Simulation summary

formula & symmetry & system & lab value & method & remark & result \\
\hline
NbZrCrN3 & I4mm, No. 107 & - & - & PBEsol & doubtful: it includes the strain energy of another functional's geometry & formation energy per atom -1.41 eV/atom \\
rock salt PbSe & Fm-3m, No. 225 & +1.6% (001) biaxial strain, out-of-plane dimension fixed & - & PET-OMat-S (machine-learned potential) & - & ΔE vs. the undeformed cell 5.421 meV per atom; average of the two in-plane principal stresses (tension taken as positive) 1.765 GPa \\
PtNi4CuAl6 & Pm, No. 6 & - & - & PET-OMat-S (machine-learned potential) & - & lowest ω_opt(Γ) (< 0 if imaginary) 75.47 cm^-1 \\
Mg2TiSiO6 & R3, No. 146 & under uniaxial strain of -1.2% in the [0001] direction & - & rigid-ion Morse (force field) & - & ΔE vs. the undeformed cell 1.225 meV per atom; uniaxial stress (+ tensile, − compressive) -3.320 GPa \\
VWN2Se2 & P4/mmm, No. 123 & ε_biax = -3% in the (001) plane & - & r2SCAN+rVV10 & doubtful: the average over energy may be far from the value at the Fermi level itself, and can even change the other way & DOS near EF (about ±0.2 eV) 0.488 states/eV per atom; spin polarisation of the electronic states near the Fermi level 24.62 % \\
SiGe & Pm, No. 6 & ε_biax = -1% in the (001) plane & - & PBE & - & longest Si–neighbour distance in the first coordination sphere 2.465 angstrom; out-of-plane strain normal to (001) 0.335 % \\
calomel (HgCl) & - & - & formation enthalpy = -265.4 kJ/mol for Hg2Cl2 (calomel, 298.15 K) & PBEsol+D3(BJ) & - & formation energy per atom -0.63 eV/atom \\
In4PAs3 & Cmm2, No. 35 & - & - & PBE & - & lowest ω_opt(Γ) (< 0 if imaginary) 49.19 cm^-1 \\